Sn2ZnHf6 (P-62m) | DFT-PBEsol (remark: without LO-TO splitting) | highest zone-center phonon frequency 232 cm-1
Zr5In3 (Fmmm), (110) surface, 12.7 Å film | PET-OMAD-S (machine-learned potential) | surface energy 1.43 J/m2